r²SCAN+rVV10 run on fluorite CaF2(111) covered by fluorite-type NiSi2(111), coincidence cell 3 finished: shortest interatomic distance across the interface = 1.82 Å, interface dipole potential = 1.74 eV